First-principles data

GGA-PBEsol predicts that CaCo2Si2 [I4/mmm] has a density of 4.90 g/cm3, an energy relative to competing phases of -23 meV per atom and an electronic DOS g(E$_{F}$) of 0.39 per eV per atom. r²SCAN gives SmB3O6 [Pca21] a density of 5.38 g/cm3 and an energy relative to competing phases of 26 meV per atom. r2SCAN0 gives Tm2ZrO5 [C2/m] a density of 7.05 g/cm3 and an energy relative to competing phases of 66 meV per atom. r2SCANh gives W4Re3Ir [Im-3m] a density of 20.19 g/cm3 and an energy relative to competing phases of 277 meV per atom. r²SCAN gives NbWGeSi$_{3}$ [No. 99] a density of 8.35 g/cm3, an energy relative to competing phases of 80 meV per atom, a cohesive energy of the solid of 5.67 eV atom⁻¹ and an electronic DOS g(E$_{F}$) of 0.20 per eV per atom. r2SCAN+U predicts that K$_{2}$ZnV$_{2}$O$_{7}$ [No. 113] has a density of 2.99 g/cm3 and an energy relative to competing phases of -18 meV per atom. r²SCAN predicts that TlMn4O8 [Cm] has a density of 6.48 g/cm3, an energy relative to competing phases of -4 meV per atom and a cohesive energy of the solid of 4.83 eV atom⁻¹. r²SCAN gives Mg$_{13}$O$_{12}$(O$_{2}$) [No. 148] a density of 3.52 g/cm3, an energy relative to competing phases of 84 meV per atom and a cohesive energy of the solid of 5.08 eV atom⁻¹. r2SCAN+rVV10 gives Mg$_{2}$PbAs$_{2}$ [No. 194] a density of 5.50 g/cm3, an energy relative to competing phases of 54 meV per atom and a cohesive energy of the solid of 3.07 eV atom⁻¹. r²SCAN predicts that D019 Co$_{3}$Pt has a density of 12.88 g/cm3, an energy relative to competing phases of -47 meV per atom, a cohesive energy of the solid of 5.05 eV atom⁻¹ and an electronic DOS g(E$_{F}$) of 0.50 per eV per atom. GGA-PBEsol predicts that LiCuSi [No. 62] has a density of 3.97 g/cm3, an energy relative to competing phases of 60 meV per atom and an electronic DOS g(E$_{F}$) of 0.23 per eV per atom. r²SCAN gives Mg$_{3}$Al$_{4}$C$_{4}$S [No. 194] a density of 2.93 g/cm3, an energy relative to competing phases of 28 meV per atom and a cohesive energy of the solid of 4.82 eV atom⁻¹. r2SCAN+U predicts that Fe$_{2}$O$_{3}$ [No. 12] has a density of 4.46 g/cm3. In experiments on Fe2O3 (hexagonal, R-3c), the density is 5.24 g/cm³. r2SCAN+rVV10 predicts that La$_{8}$Mg$_{2}$P$_{3}$S$_{6}$ [No. 164] has a density of 4.84 g/cm3, an energy relative to competing phases of 86 meV per atom, a cohesive energy of the solid of 5.51 eV atom⁻¹ and an electronic DOS g(E$_{F}$) of 0.34 per eV per atom. r²SCAN gives Be$_{2}$SnGeP$_{4}$ [No. 121] a density of 3.70 g/cm3, an energy relative to competing phases of 11 meV per atom and a cohesive energy of the solid of 3.84 eV atom⁻¹. r²SCAN gives SrLa$_{3}$Mn$_{4}$Sn$_{4}$ [No. 6] a density of 6.29 g/cm3, an energy relative to competing phases of 45 meV per atom, a cohesive energy of the solid of 3.85 eV atom⁻¹ and an electronic DOS g(E$_{F}$) of 0.46 per eV per atom. r²SCAN predicts that LaOI [No. 129] has a density of 5.65 g/cm3, an energy relative to competing phases of -179 meV per atom and a cohesive energy of the solid of 5.75 eV atom⁻¹. r²SCAN predicts that Be$_{2}$W$_{3}$O$_{8}$ [No. 186] has a density of 8.62 g/cm3, an energy relative to competing phases of 105 meV per atom and a cohesive energy of the solid of 6.44 eV atom⁻¹. r2SCAN+U gives Ni$_{2}$(SO$_{4}$)$_{3}$ [No. 148] a density of 3.23 g/cm3 and an energy relative to competing phases of 79 meV per atom. r²SCAN predicts that wurtzite GaN [No. 186] has a density of 6.09 g/cm3, an energy relative to competing phases of -625 meV per atom and a cohesive energy of the solid of 4.44 eV atom⁻¹. As measured, GaN (P63mc) has a density of 6.1 g/cm³ (wurtzite, 300 K) and a cohesive energy of 4.48 eV per atom (printed per chemical bond, four bonds per atom pair). r²SCAN predicts that triclinic As4 Li2 Na3 Nb1 Ni1 Sr1 [P1, triclinic] has a density of 4.11 g/cm3, an energy relative to competing phases of 30 meV per atom and a cohesive energy of the solid of 3.32 eV atom⁻¹. r²SCAN gives ScPtZn [Cmcm] a density of 9.88 g/cm3, an energy relative to competing phases of -71 meV per atom, a cohesive energy of the solid of 4.74 eV atom⁻¹ and an electronic DOS g(E$_{F}$) of 0.44 per eV per atom. r2SCAN+rVV10 gives InNbI3 [P-1] a density of 5.92 g/cm3, an energy relative to competing phases of 112 meV per atom and a cohesive energy of the solid of 3.22 eV atom⁻¹. r²SCAN predicts that Cs$_{12}$BaSn$_{5}$I$_{12}$ [No. 156] has a density of 4.01 g/cm3, an energy relative to competing phases of 36 meV per atom, a cohesive energy of the solid of 2.84 eV atom⁻¹ and an electronic DOS g(E$_{F}$) of 0.08 per eV per atom. r²SCAN predicts that YInS$_{2}$ [No. 166] has a density of 4.32 g/cm3, an energy relative to competing phases of 58 meV per atom and a cohesive energy of the solid of 4.73 eV atom⁻¹. r²SCAN predicts that ScMoC$_{2}$ [No. 8] (no spin) has a density of 6.17 g/cm3, a cohesive energy of the solid of 6.68 eV atom⁻¹ and an electronic DOS g(E$_{F}$) of 0.451 per eV per atom. r²SCAN predicts that NaCaTiTaO$_{6}$ [No. 4] has a density of 5.62 g/cm3, an energy relative to competing phases of 2 meV per atom and a cohesive energy of the solid of 6.46 eV atom⁻¹. r²SCAN predicts that La$_{2}$AlI$_{3}$ [No. 14] has a density of 5.10 g/cm3, an energy relative to competing phases of 39 meV per atom, a cohesive energy of the solid of 3.91 eV atom⁻¹ and an electronic DOS g(E$_{F}$) of 0.34 per eV per atom. r²SCAN predicts that ZnSb$_{2}$ [No. 61] has a density of 5.51 g/cm3, an energy relative to competing phases of -47 meV per atom and a cohesive energy of the solid of 2.28 eV atom⁻¹. r2SCAN+rVV10 predicts that NO2F [Cmcm] has a density of 2.08 g/cm3, an energy relative to competing phases of -136 meV per atom and a cohesive energy of the solid of 3.38 eV atom⁻¹. Experiment gives NO2F (solid) a density of 1.92 g/cm³. r²SCAN gives Cs$_{4}$Mg$_{3}$Br$_{2}$Cl$_{8}$ [No. 64] a density of 3.28 g/cm3, an energy relative to competing phases of 3 meV per atom and a cohesive energy of the solid of 3.44 eV atom⁻¹. r²SCAN gives Li$_{2}$Be$_{2}$AsP [No. 129] a density of 2.78 g/cm3, an energy relative to competing phases of 5 meV per atom and a cohesive energy of the solid of 3.45 eV atom⁻¹.